DFT results

Compound; Symmetry; Theory; Formation energy per atom [eV atom⁻¹]
Li₃AlSe₃; Pm; r2SCAN meta-GGA; -1.30
NaVN₂; R-3m; r2SCAN meta-GGA; -0.74